{"formula": "amorphous HfO₂ sandwiched between TiN(001) electrodes with 5.2 additional O atoms/nm²", "case": "Hf atom (bonded to 7 O at 2.07 to 2.38 Å and 1 F at 2.61 Å; bonded to the added F; 3.4 Å into the amorphous HfO2 from the electrode's outer plane) at F on O's site (1.9 Å into the amorphous HfO2 from the electrode's outer plane) in a stack", "xc": "PBEsol ΔSCF on r²SCAN geometries", "remark": "atoms' shifts narrowly missed their lab check; one small model of the interface; the stack has a lower, rebuilt form; the oxide's binding energies are probably too high", "ΔBE (Hf 4f, Fermi-referenced solid minus vacuum-referenced HfF₄ gas) [eV]": -8.13}
{"formula": "monoclinic HfO2(010) between W(110) electrodes", "case": "Hf atom (bonded to 6 O at 1.99 to 2.31 Å; 3.1 Å into the monoclinic HfO2(010) from the electrode's outer plane) in a stack", "xc": "PBEsol ΔSCF on r²SCAN geometries", "remark": "atoms' shifts narrowly missed their lab check; one small model of the interface; a final state screened by an electron from the metal, up to 1 eV under the poorly screened one; the oxide's binding energies are probably too high", "ΔBE (Hf 4f, Fermi-referenced solid minus vacuum-referenced HfF₄ gas) [eV]": -8.81}